Computed values

## CdAg2SiSe3Te in Cm, #8, biaxially strained by +1.5% in the (100) plane
PET-OMAD-S (machine-learned potential) results
remark: without LO-TO splitting
top zone-centre optical mode: 381 1/cm

## TaV2C2 in R-3m
PBEsol+DMFT results
long-time d-shell moment in the paramagnet (maximum over sites): 0.155 μ_B
maximum equal-time d-shell moment: 1.778 μ_B
quasiparticle mass enhancement 1/Z: 1.206

## Sc3CuO6 (scandium copper oxide) in P-1, #2
GGA-PBEsol results
average electron effective mass: 1.52 m_e

## MoLi3O3F3 in R3, #146, biaxially strained by +2% in the (0001) plane
r²SCAN results
atomic volume: 10.5 Å³/atom